Simulation summary

* In4GaAlP6 (P1), Mg substituting for In (site 1 of 4), 1 in 16: PBEsol substitution energy 0.19 eV
* TiCoNiSi₆ (P3m1, trigonal), Co-site Cu, 1-in-4 replacement: PET-OMat-S (machine-learned potential) substitution energy 1.82 eV
* HfTiSe₂Te₂ (P3m1, trigonal), Te-site P (next to 3 Ti), 1-in-8 replacement: MACE-MPA-0 (machine-learned potential) (remark: doubtful: it includes the strain energy of another functional's geometry) substitution energy 0.92 eV
* ordered ScTe₀.₅Se₀.₅ (P3m1, trigonal), Te-site S (site 2 of 3), 1-in-9 replacement: r2SCAN (remark: doubtful: it includes the strain energy of another functional's geometry) substitution energy -1.60 eV
* BiIn₃O₆ (R3, rhombohedral), In-site Ge (site 1 of 3), 1-in-9 replacement: PBEsol substitution energy 1.10 eV
* In6P3SbAs2 (P31m), O substituting for P, 1 in 9: MACE-MPA-0 (machine-learned potential) substitution energy -1.09 eV
* Cu₂TlTe₂ (I4/mmm, tetragonal), Cu-site Mn, 1-in-10 replacement: PBEsol substitution energy 0.04 eV
* W2C (P-31m), S substituting for C (site 1 of 2), 1 in 9: AM05 (remark: doubtful: it includes the strain energy of another functional's geometry) substitution energy 2.26 eV
* In₃Ga₃PAs₅ (R3, rhombohedral), In-site Cd (site 3 of 3), 1-in-12 replacement: r2SCAN (remark: doubtful: it includes the strain energy of another functional's geometry) substitution energy 0.89 eV
* WMoS₃Te (P3m1, trigonal), S-site Br (site 2 of 3), ε_biaxial = +3%, strain plane (0001) in the ordered-cell basis, doping level 1/12: vdW-DF-cx (remark: doubtful: it includes the strain energy of another functional's geometry) substitution energy 1.53 eV
* LaYAl2O6 (R32), Zr substituting for Y, 1 in 4: PBE substitution energy 3.36 eV
* ordered WS₁.₅Se₀.₅ (P3m1, trigonal), S-site As (site 3 of 3), 1-in-12 replacement: PBE+D3(BJ) substitution energy 2.05 eV
* ordered Cd₀.₂₅Zn₀.₇₅Se (P4̄3m, cubic), Cd-site Sb, 1-in-4 replacement: PBEsol substitution energy 3.08 eV
* In₂Ga₂P₃As (R3m, rhombohedral), In-site Ge (next to 4 P), 1-in-8 replacement: PBEsol (remark: doubtful) substitution energy 0.84 eV
* Sc2BiSbSe4Te2 (P1), P substituting for Te (next to 2 Bi and 1 Sb), 1 in 6: MACE-MPA-0+D3(BJ) (machine-learned potential) substitution energy 0.66 eV
* Mg5Al3 (Amm2), Zn substituting for Al (site 2 of 3), 1 in 24: r2SCAN (remark: doubtful: it includes the strain energy of another functional's geometry) substitution energy -0.05 eV
* ZrSnTe4 (P-3m1), Bi substituting for Sn, 1 in 4: MACE-MPA-0 (machine-learned potential) (remark: doubtful: it includes the strain energy of another functional's geometry) substitution energy 0.13 eV
* SrPd₂Ge₂ (I4/mmm, tetragonal), Ge-site As, 1-in-10 replacement: PBEsol substitution energy -0.18 eV
* HfSeTe, Bi substituting for Te in a sheet, 1 in 12: PBEsol (remark: doubtful) substitution energy 1.57 eV
* tetragonal LaC2 (I4/mmm), N substituting for C, 1 in 16: r2SCAN substitution energy -1.34 eV
* Co₂NiSi₆ (P3̄m1, trigonal), Si-site Ga (next to 4 Co), 1-in-24 replacement: SevenNet-0 (machine-learned potential) substitution energy 0.12 eV
* Si₄Ge₃C (P4̄3m, cubic), Ge-site N, 1-in-12 replacement: MACE-MPA-0 (machine-learned potential) substitution energy -0.17 eV
* BaFe₂HfO₆ (R3, rhombohedral), Fe-site Co (6-fold site), 1-in-6 replacement: RPBE (remark: doubtful: it includes the strain energy of another functional's geometry) substitution energy 1.49 eV
* WGeSi (Cmcm, orthorhombic), Si-site Sn, 1-in-12 replacement: r2SCAN (remark: doubtful: it includes the strain energy of another functional's geometry) substitution energy 1.81 eV